Simulation summary

Calculations on the (10-10) surface plane of Co3Nb2Sn [P6_3/mmc, #194] (film thickness 12.9 Å) with r2SCAN+rVV10 yield a density of states within about 0.2 eV of the Fermi level of 1.183 states/eV per atom.